r²SCAN run on GeMoO4(001) (No. 12) finished: work function Φ = 5.15 eV
r²SCAN run on zeta-Ti4N3(10-14) finished: work function Φ = 3.08 eV
r²SCAN run on Tb5Tl3 (I4/mcm), (211) surface finished: work function Φ = 3.01 eV
r²SCAN run on PdHf2(211) (No. 140) finished: work function Φ = 4.12 eV
r²SCAN run on Hf3P(120) (No. 86) finished: work function Φ = 3.61 eV
r²SCAN run on NbMo6 (R-3m), (10-14) surface finished: work function Φ = 4.13 eV
r²SCAN run on L12 Pt3Y(211) (No. 221) finished: work function Φ = 4.16 eV
r²SCAN run on MoTiS3(10-1) (No. 11) finished: work function Φ = 4.68 eV